First-principles data

When HfO2 (phase not stated) is measured, the band gap is 5.6 eV (approximate, gate dielectric). Within GW (G₀W₀@PBE), rutile HfO2 (-3% uniaxial strain along [100]) is found to have a calculated band gap of 5.9 eV.
Hf2MgO5 (Cmcm, orthorhombic) (-2.4% uniaxial strain along [010]) was studied in PBE0@PBE, where its calculated band gap equals 7.5 eV.
Within DFT-LDA, HfMo2N6Zr3 (P-3m1, trigonal) is found to have a calculated band gap of 0.0 eV.
HgPtSe2 (C2/m, monoclinic) was studied in GGA-PBE, where its calculated band gap equals 1.1 eV.
Within PBE0@PBE, CdMgS2 (P3m1, trigonal) is found to have a calculated band gap of 3.7 eV.
Within GGA-PBEsol, HgMg3S2Se2 (P3m1, trigonal) (-3% biaxial strain in the (11-20) plane, other dimensions held) is found to have a calculated band gap of 1.1 eV.
In experiments on unstrained As2GeZn (chalcopyrite, I-42d), the band gap is 1.15 eV (300 K). Within DFT-LDA, As2GeZn (R3m, rhombohedral) (+1.8% shear strain between [1-100] and [0001]) is found to have a calculated band gap of 0.0 eV.
Experiment gives Mg0.5Zn0.5O (alloy) a band gap of 4.5 eV (film). Within vdW-DF-cx, MgO2Zn (P4/mmm, tetragonal) is found to have a calculated band gap of 1.6 eV.